With RPBE + harmonic transition-state theory on rescaled r²SCAN geometries and vibrations, we obtain for F diffusing interstitially in RuAl [Pm-3m] (remark: not checked against measurements; rough, as the barrier is comparable to kT; most of the impurity would be trapped at vacancies, so a measured diffusivity would be lower) a common logarithm of the diffusion constant in m² s⁻¹ at 100 °C of -8.8, a common logarithm of the diffusion constant in m² s⁻¹ at 400 °C of -8.2, a common logarithm of the diffusion constant in m² s⁻¹ at 800 °C of -7.9, an activation energy for diffusion from the Arrhenius slope at 400 °C of 0.11 eV and a base-10 logarithm of the Arrhenius prefactor for diffusion in m²/s at 400 °C of -7.4. Calculations on O diffusing interstitially in Hf [P63/mmc] (in the slowest direction, nearly isotropic) with r²SCAN+rVV10 + harmonic transition-state theory on rescaled r²SCAN geometries and vibrations (remark: the same calculation in r2SCAN missed its lab check on diffusivities) yield a common logarithm of the diffusion constant in m² s⁻¹ at 100 °C of -37.4, a common logarithm of the diffusion constant in m² s⁻¹ at 400 °C of -23.5, a common logarithm of the diffusion constant in m² s⁻¹ at 800 °C of -17.0, an activation energy for diffusion from the Arrhenius slope at 400 °C of 2.31 eV and a base-10 logarithm of the Arrhenius prefactor for diffusion in m²/s at 400 °C of -6.2. With r²SCAN+rVV10 + harmonic transition-state theory on rescaled r²SCAN geometries and vibrations, we obtain for H diffusing interstitially in RhSi [Pnma] (no tunneling, in the fastest direction, nearly isotropic) (remark: not checked against measurements) a common logarithm of the diffusion constant in m² s⁻¹ at 100 °C of -12.2, a common logarithm of the diffusion constant in m² s⁻¹ at 400 °C of -9.4, a common logarithm of the diffusion constant in m² s⁻¹ at 800 °C of -8.3, an activation energy for diffusion from the Arrhenius slope at 400 °C of 0.44 eV and a base-10 logarithm of the Arrhenius prefactor for diffusion in m²/s at 400 °C of -6.1. With r²SCAN+rVV10 + harmonic transition-state theory on rescaled r²SCAN geometries and vibrations, we obtain for Cl migration by the interstitial mechanism in Rh [Fm-3m] (remark: not checked against measurements; the small cell strains the interstitial, raising its energy; the small cell strains the saddle, raising its energy; most of the impurity would be trapped at vacancies, so a measured diffusivity would be lower) a common logarithm of the diffusion constant in m² s⁻¹ at 100 °C of -24.6, a common logarithm of the diffusion constant in m² s⁻¹ at 400 °C of -16.4, a common logarithm of the diffusion constant in m² s⁻¹ at 800 °C of -12.6, an activation energy for diffusion from the Arrhenius slope at 400 °C of 1.36 eV and a base-10 logarithm of the Arrhenius prefactor for diffusion in m²/s at 400 °C of -6.2. With r²SCAN + harmonic transition-state theory, we obtain for F diffusing interstitially in ZrN [Fm-3m] (remark: not checked against measurements) a common logarithm of the diffusion constant in m² s⁻¹ at 100 °C of -30.3, a common logarithm of the diffusion constant in m² s⁻¹ at 400 °C of -19.5, a common logarithm of the diffusion constant in m² s⁻¹ at 800 °C of -14.5, an activation energy for diffusion from the Arrhenius slope at 400 °C of 1.78 eV and a base-10 logarithm of the Arrhenius prefactor for diffusion in m²/s at 400 °C of -6.2. Calculations on H diffusing interstitially in WN [Pm-3m] (no tunneling) with r²SCAN+rVV10 + harmonic transition-state theory on rescaled r²SCAN geometries and vibrations (remark: not checked against measurements) yield a common logarithm of the diffusion constant in m² s⁻¹ at 100 °C of -30.0, a common logarithm of the diffusion constant in m² s⁻¹ at 400 °C of -19.0, a common logarithm of the diffusion constant in m² s⁻¹ at 800 °C of -13.9, an activation energy for diffusion from the Arrhenius slope at 400 °C of 1.83 eV and a base-10 logarithm of the Arrhenius prefactor for diffusion in m²/s at 400 °C of -5.3. With RPBE + harmonic transition-state theory on rescaled r²SCAN geometries and vibrations, we obtain for He diffusing interstitially in NiSi [Pnma] (on the way He takes a site of Si and pushes that atom out, in the fastest direction, along [010]) (remark: not checked against measurements; most of the impurity would be trapped at vacancies, so a measured diffusivity would be lower) a common logarithm of the diffusion constant in m² s⁻¹ at 100 °C of -17.0, a common logarithm of the diffusion constant in m² s⁻¹ at 400 °C of -12.0, a common logarithm of the diffusion constant in m² s⁻¹ at 800 °C of -9.6, an activation energy for diffusion from the Arrhenius slope at 400 °C of 0.84 eV and a base-10 logarithm of the Arrhenius prefactor for diffusion in m²/s at 400 °C of -5.7. Calculations on B migration by the interstitial mechanism in TaN [P-6m2] (at rest B takes a site of N and pushes that atom out, in the slowest direction, along [001]) with r²SCAN + harmonic transition-state theory (remark: not checked against measurements; the path seems to pass a lower site, so the real barrier is higher; most of the impurity would be trapped at vacancies, so a measured diffusivity would be lower; reaching this path from the most stable site may cost more) yield a common logarithm of the diffusion constant in m² s⁻¹ at 100 °C of -44.0, a common logarithm of the diffusion constant in m² s⁻¹ at 400 °C of -27.4, a common logarithm of the diffusion constant in m² s⁻¹ at 800 °C of -19.6, an activation energy for diffusion from the Arrhenius slope at 400 °C of 2.77 eV and a base-10 logarithm of the Arrhenius prefactor for diffusion in m²/s at 400 °C of -6.7. With r²SCAN+rVV10 + harmonic transition-state theory on rescaled r²SCAN geometries and vibrations, we obtain for H diffusing interstitially in Ti2AlN [P63/mmc] (no tunneling, in the slowest direction, along [001]) (remark: not checked against measurements) a common logarithm of the diffusion constant in m² s⁻¹ at 100 °C of -46.9, a common logarithm of the diffusion constant in m² s⁻¹ at 400 °C of -28.2, a common logarithm of the diffusion constant in m² s⁻¹ at 800 °C of -19.6, an activation energy for diffusion from the Arrhenius slope at 400 °C of 3.09 eV and a base-10 logarithm of the Arrhenius prefactor for diffusion in m²/s at 400 °C of -5.1. With RPBE + harmonic transition-state theory on rescaled r²SCAN geometries and vibrations, we obtain for C diffusing interstitially in Ti [P63/mmc] (in the fastest direction, within the (001) plane) (remark: the same calculation in r2SCAN missed its lab check on diffusivities) a common logarithm of the diffusion constant in m² s⁻¹ at 100 °C of -30.8, a common logarithm of the diffusion constant in m² s⁻¹ at 400 °C of -19.7, a common logarithm of the diffusion constant in m² s⁻¹ at 800 °C of -14.6, an activation energy for diffusion from the Arrhenius slope at 400 °C of 1.84 eV and a base-10 logarithm of the Arrhenius prefactor for diffusion in m²/s at 400 °C of -5.9. With PBEsol + harmonic transition-state theory on rescaled r²SCAN geometries and vibrations, we obtain for H diffusing interstitially in W2C [P-31m] (no tunneling, in the fastest direction, within the (001) plane) (remark: not checked against measurements; most of the impurity would be trapped at vacancies, so a measured diffusivity would be lower; reaching this path from the most stable site may cost more) a common logarithm of the diffusion constant in m² s⁻¹ at 100 °C of -13.7, a common logarithm of the diffusion constant in m² s⁻¹ at 400 °C of -10.7, a common logarithm of the diffusion constant in m² s⁻¹ at 800 °C of -9.3, an activation energy for diffusion from the Arrhenius slope at 400 °C of 0.49 eV and a base-10 logarithm of the Arrhenius prefactor for diffusion in m²/s at 400 °C of -7.0. Calculations on N diffusing interstitially in TiAl3 [I4/mmm] (in the fastest direction, within the (001) plane) with r²SCAN + harmonic transition-state theory (remark: not checked against measurements) yield a common logarithm of the diffusion constant in m² s⁻¹ at 100 °C of -25.7, a common logarithm of the diffusion constant in m² s⁻¹ at 400 °C of -17.0, a common logarithm of the diffusion constant in m² s⁻¹ at 800 °C of -13.0, an activation energy for diffusion from the Arrhenius slope at 400 °C of 1.44 eV and a base-10 logarithm of the Arrhenius prefactor for diffusion in m²/s at 400 °C of -6.3. Calculations on one fluorine atom introduced into the amorphous Ru50Ta50 structure (mean over cells, no tunneling) with r²SCAN + harmonic transition-state theory (remark: not checked against measurements; a saddle's energy may be too low, if the glass itself settled; for H in metallic glasses such barriers are mostly above the measured ones; a learned potential made the glass; may be off by several orders of magnitude) yield a log10 diff. coeff. (m²/s) at 25 °C of -36.6, a log10 diff. coeff. (m²/s) at 100 °C of -30.5 and a log10 diff. coeff. (m²/s) at 400 °C of -19.9. Calculations on H diffusing interstitially in TaB2 [P6/mmm] (no tunneling, in the slowest direction, along [001]) with PBEsol + harmonic transition-state theory on rescaled r²SCAN geometries and vibrations (remark: not checked against measurements; the real crystal is probably full of vacancies, unlike this ideal one; most of the impurity would be trapped at vacancies, so a measured diffusivity would be lower) yield a common logarithm of the diffusion constant in m² s⁻¹ at 100 °C of -22.9, a common logarithm of the diffusion constant in m² s⁻¹ at 400 °C of -15.2, a common logarithm of the diffusion constant in m² s⁻¹ at 800 °C of -11.7, an activation energy for diffusion from the Arrhenius slope at 400 °C of 1.27 eV and a base-10 logarithm of the Arrhenius prefactor for diffusion in m²/s at 400 °C of -5.7. Calculations on N diffusing interstitially in Co [P63/mmc] (ferromagnetic, in the slowest direction, along [001]) with RPBE + harmonic transition-state theory (remark: this method missed its lab check on diffusivities) yield a common logarithm of the diffusion constant in m² s⁻¹ at 100 °C of -22.8, a common logarithm of the diffusion constant in m² s⁻¹ at 400 °C of -15.6, a common logarithm of the diffusion constant in m² s⁻¹ at 800 °C of -12.3, an activation energy for diffusion from the Arrhenius slope at 400 °C of 1.19 eV and a base-10 logarithm of the Arrhenius prefactor for diffusion in m²/s at 400 °C of -6.7. Calculations on P diffusing interstitially in IrAl [Pm-3m] with r²SCAN + harmonic transition-state theory (remark: not checked against measurements; the real crystal is probably full of vacancies, unlike this ideal one; the small cell strains the interstitial, raising its energy; the small cell strains the saddle, raising its energy; most of the impurity would be trapped at vacancies, so a measured diffusivity would be lower) yield a common logarithm of the diffusion constant in m² s⁻¹ at 100 °C of -15.4, a common logarithm of the diffusion constant in m² s⁻¹ at 400 °C of -11.6, a common logarithm of the diffusion constant in m² s⁻¹ at 800 °C of -9.8, an activation energy for diffusion from the Arrhenius slope at 400 °C of 0.63 eV and a base-10 logarithm of the Arrhenius prefactor for diffusion in m²/s at 400 °C of -6.9. With PBEsol + harmonic transition-state theory on rescaled r²SCAN geometries and vibrations, we obtain for F diffusing interstitially in TiSi2 [Fddd] (with a the shortest axis and c the longest, in the slowest direction, along [010]) (remark: not checked against measurements; most of the impurity would be trapped at vacancies, so a measured diffusivity would be lower) a common logarithm of the diffusion constant in m² s⁻¹ at 100 °C of -13.8, a common logarithm of the diffusion constant in m² s⁻¹ at 400 °C of -10.7, a common logarithm of the diffusion constant in m² s⁻¹ at 800 °C of -9.2, an activation energy for diffusion from the Arrhenius slope at 400 °C of 0.51 eV and a base-10 logarithm of the Arrhenius prefactor for diffusion in m²/s at 400 °C of -6.8. Calculations on Br diffusing interstitially in Ru [P63/mmc] (in the fastest direction, within the (001) plane) with PBEsol + harmonic transition-state theory on rescaled r²SCAN geometries and vibrations (remark: not checked against measurements; the small cell strains the interstitial, raising its energy; the small cell strains the saddle, raising its energy; most of the impurity would be trapped at vacancies, so a measured diffusivity would be lower) yield a common logarithm of the diffusion constant in m² s⁻¹ at 100 °C of -14.6, a common logarithm of the diffusion constant in m² s⁻¹ at 400 °C of -11.0, a common logarithm of the diffusion constant in m² s⁻¹ at 800 °C of -9.3, an activation energy for diffusion from the Arrhenius slope at 400 °C of 0.60 eV and a base-10 logarithm of the Arrhenius prefactor for diffusion in m²/s at 400 °C of -6.5. With PBEsol + harmonic transition-state theory on rescaled r²SCAN geometries and vibrations, we obtain for an extra H atom in amorphous W2N (mean over cells, no tunneling) (remark: not checked against measurements; the glass itself settled at a site, which makes this unsure; for H in metallic glasses such barriers are mostly above the measured ones; a learned potential made the glass; may be off by several orders of magnitude) a log10 diff. coeff. (m²/s) at 25 °C of -23.4, a log10 diff. coeff. (m²/s) at 100 °C of -20.0 and a log10 diff. coeff. (m²/s) at 400 °C of -13.9. With RPBE + harmonic transition-state theory on rescaled r²SCAN geometries and vibrations, we obtain for one fluorine atom introduced into the amorphous Ti37Al27C36 structure (mean over cells, no tunneling) (remark: not checked against measurements; a cell of the glass isn't fully settled; the glass itself settled at a site, which makes this unsure; a site's energy may be too low, if the glass itself settled; a most stable site has a host atom moved to another place, and a lower one may have been missed; for H in metallic glasses such barriers are mostly above the measured ones; a learned potential made the glass; may be off by several orders of magnitude) a log10 diff. coeff. (m²/s) at 25 °C of -30.3, a log10 diff. coeff. (m²/s) at 100 °C of -25.5 and a log10 diff. coeff. (m²/s) at 400 °C of -17.1. With r²SCAN + harmonic transition-state theory, we obtain for an extra F atom in amorphous TaN (mean over cells, no tunneling) (remark: not checked against measurements; an unconverged hop may be higher; leaves out a cell with no converged saddle; for H in metallic glasses such barriers are mostly above the measured ones; a learned potential made the glass; may be off by several orders of magnitude) a log10 diff. coeff. (m²/s) at 25 °C of -55.7, a log10 diff. coeff. (m²/s) at 100 °C of -45.8 and a log10 diff. coeff. (m²/s) at 400 °C of -28.4. With RPBE + harmonic transition-state theory on rescaled r²SCAN geometries and vibrations, we obtain for B migration by the interstitial mechanism in TiSi [Pnma] (in the slowest direction, along [001]) (remark: not checked against measurements; most of the impurity would be trapped at vacancies, so a measured diffusivity would be lower) a common logarithm of the diffusion constant in m² s⁻¹ at 100 °C of -31.7, a common logarithm of the diffusion constant in m² s⁻¹ at 400 °C of -20.2, a common logarithm of the diffusion constant in m² s⁻¹ at 800 °C of -14.9, an activation energy for diffusion from the Arrhenius slope at 400 °C of 1.91 eV and a base-10 logarithm of the Arrhenius prefactor for diffusion in m²/s at 400 °C of -5.9. With r²SCAN+rVV10 + harmonic transition-state theory on rescaled r²SCAN geometries and vibrations, we obtain for C diffusing interstitially in CuAl2 [I4/mcm] (in the slowest direction, within the (001) plane) (remark: not checked against measurements) a common logarithm of the diffusion constant in m² s⁻¹ at 100 °C of -34.5, a common logarithm of the diffusion constant in m² s⁻¹ at 400 °C of -21.6, a common logarithm of the diffusion constant in m² s⁻¹ at 800 °C of -15.6, an activation energy for diffusion from the Arrhenius slope at 400 °C of 2.14 eV and a base-10 logarithm of the Arrhenius prefactor for diffusion in m²/s at 400 °C of -5.6. Calculations on P diffusing interstitially in Mo [Im-3m] with r²SCAN+rVV10 + harmonic transition-state theory on rescaled r²SCAN geometries and vibrations (remark: not checked against measurements; the barrier differs much at the rougher settings that chose the path; most of the impurity would be trapped at vacancies, so a measured diffusivity would be lower) yield a common logarithm of the diffusion constant in m² s⁻¹ at 100 °C of -11.8, a common logarithm of the diffusion constant in m² s⁻¹ at 400 °C of -9.8, a common logarithm of the diffusion constant in m² s⁻¹ at 800 °C of -8.9, an activation energy for diffusion from the Arrhenius slope at 400 °C of 0.33 eV and a base-10 logarithm of the Arrhenius prefactor for diffusion in m²/s at 400 °C of -7.3. Calculations on F migration by the interstitial mechanism in IrO2 [P42/mnm] (in the fastest direction, along [001]) with r²SCAN+rVV10 + harmonic transition-state theory on rescaled r²SCAN geometries and vibrations (remark: not checked against measurements; most of the impurity would be trapped at vacancies, so a measured diffusivity would be lower) yield a common logarithm of the diffusion constant in m² s⁻¹ at 100 °C of -11.0, a common logarithm of the diffusion constant in m² s⁻¹ at 400 °C of -8.9, a common logarithm of the diffusion constant in m² s⁻¹ at 800 °C of -7.8, an activation energy for diffusion from the Arrhenius slope at 400 °C of 0.36 eV and a base-10 logarithm of the Arrhenius prefactor for diffusion in m²/s at 400 °C of -6.2. Calculations on O diffusing interstitially in CoSi [P213] with r²SCAN + harmonic transition-state theory (remark: not checked against measurements; most of the impurity would be trapped at vacancies, so a measured diffusivity would be lower) yield a common logarithm of the diffusion constant in m² s⁻¹ at 100 °C of -21.0, a common logarithm of the diffusion constant in m² s⁻¹ at 400 °C of -14.6, a common logarithm of the diffusion constant in m² s⁻¹ at 800 °C of -11.6, an activation energy for diffusion from the Arrhenius slope at 400 °C of 1.07 eV and a base-10 logarithm of the Arrhenius prefactor for diffusion in m²/s at 400 °C of -6.6. With RPBE + harmonic transition-state theory, we obtain for N migration by the interstitial mechanism in Ni [Fm-3m] (ferromagnetic) (remark: this method missed its lab check on diffusivities) a common logarithm of the diffusion constant in m² s⁻¹ at 100 °C of -23.1, a common logarithm of the diffusion constant in m² s⁻¹ at 400 °C of -15.6, a common logarithm of the diffusion constant in m² s⁻¹ at 800 °C of -12.1, an activation energy for diffusion from the Arrhenius slope at 400 °C of 1.25 eV and a base-10 logarithm of the Arrhenius prefactor for diffusion in m²/s at 400 °C of -6.2. Calculations on H diffusing interstitially in Ta [Im-3m] (no tunneling) with r²SCAN+rVV10 + harmonic transition-state theory on rescaled r²SCAN geometries and vibrations (remark: the same calculation in r2SCAN missed its lab check on activation energies) yield a common logarithm of the diffusion constant in m² s⁻¹ at 100 °C of -9.2, a common logarithm of the diffusion constant in m² s⁻¹ at 400 °C of -8.1, a common logarithm of the diffusion constant in m² s⁻¹ at 800 °C of -7.5, an activation energy for diffusion from the Arrhenius slope at 400 °C of 0.19 eV and a base-10 logarithm of the Arrhenius prefactor for diffusion in m²/s at 400 °C of -6.7. Calculations on C diffusing interstitially in AuAl2 [Fm-3m] with PBEsol + harmonic transition-state theory on rescaled r²SCAN geometries and vibrations (remark: not checked against measurements) yield a common logarithm of the diffusion constant in m² s⁻¹ at 100 °C of -15.2, a common logarithm of the diffusion constant in m² s⁻¹ at 400 °C of -11.1, a common logarithm of the diffusion constant in m² s⁻¹ at 800 °C of -9.2, an activation energy for diffusion from the Arrhenius slope at 400 °C of 0.69 eV and a base-10 logarithm of the Arrhenius prefactor for diffusion in m²/s at 400 °C of -6.0. Calculations on an extra O atom in amorphous W2N (mean over cells, no tunneling) with PBEsol + harmonic transition-state theory on rescaled r²SCAN geometries and vibrations (remark: not checked against measurements; a cell of the glass isn't fully settled; one hop may have a higher saddle; for H in metallic glasses such barriers are mostly above the measured ones; a learned potential made the glass; may be off by several orders of magnitude) yield a log10 diff. coeff. (m²/s) at 25 °C of -50.4, a log10 diff. coeff. (m²/s) at 100 °C of -41.6 and a log10 diff. coeff. (m²/s) at 400 °C of -26.0. Calculations on H diffusing interstitially in Al3Sc [Pm-3m] (no tunneling) with r²SCAN + harmonic transition-state theory (remark: not checked against measurements) yield a common logarithm of the diffusion constant in m² s⁻¹ at 100 °C of -9.0, a common logarithm of the diffusion constant in m² s⁻¹ at 400 °C of -8.0, a common logarithm of the diffusion constant in m² s⁻¹ at 800 °C of -7.5, an activation energy for diffusion from the Arrhenius slope at 400 °C of 0.16 eV and a base-10 logarithm of the Arrhenius prefactor for diffusion in m²/s at 400 °C of -6.8. With r²SCAN+rVV10 + harmonic transition-state theory on rescaled r²SCAN geometries and vibrations, we obtain for He diffusing interstitially in Cu [Fm-3m] (remark: not checked against measurements; rough, as the barrier is comparable to kT; most of the impurity would be trapped at vacancies, so a measured diffusivity would be lower) a common logarithm of the diffusion constant in m² s⁻¹ at 100 °C of -7.7, a common logarithm of the diffusion constant in m² s⁻¹ at 400 °C of -7.2, a common logarithm of the diffusion constant in m² s⁻¹ at 800 °C of -7.0, an activation energy for diffusion from the Arrhenius slope at 400 °C of 0.07 eV and a base-10 logarithm of the Arrhenius prefactor for diffusion in m²/s at 400 °C of -6.7.